First-principles data

[MACE-MPA-0+D3(BJ) (machine-learned potential)] MgCd2SeTe2 (Cm): E_form = -0.59 eV atom⁻¹
[DFT (PBE)] SrPbHf2O6 (P4/mmm): E_form = -2.97 eV atom⁻¹
[PET-OMat-S (machine-learned potential)] LaPd2Ge2 (I4/mmm): E_form = -0.86 eV atom⁻¹
[DFT (PBEsol)] cubic double perovskite Sr2MnWO6 (Fm-3m) (remark: doubtful): E_form = -2.48 eV atom⁻¹
[PBE+D3(BJ)] NbSn3Te8 (P-6m2): E_form = -0.10 eV atom⁻¹
[SevenNet-l3i5 (machine-learned potential)] SnTa2S4Se2, 2D slab: E_form = -0.72 eV atom⁻¹
[DFT (PBE)] AsTe (F-43m): E_form = 0.40 eV atom⁻¹
[SevenNet-l3i5 (machine-learned potential)] Hf2MnCo (I4mm): E_form = -0.35 eV atom⁻¹